DFT results

non-crystalline InGaZnO4, O atom (bonded to 2 In and 2 Zn; 3.16 Å from the defect) at an O vacancy holding one H (charge +1; as H on metal; the missing O was bonded to 1 In, 1 Ga and 1 Zn; nearest metals Zn at 2.0 Å, Ga at 2.0 Å, In at 2.5 Å, Ga at 2.7 Å and Ga at 3.1 Å) by r²SCAN (remark: such values missed their lab check; a learned potential made the glass; the sign means little, as η is near 1) -> ¹⁷O NMR quadrupolar coupling parameter C_Q 1.51 MHz, EFG tensor asymmetry 0.92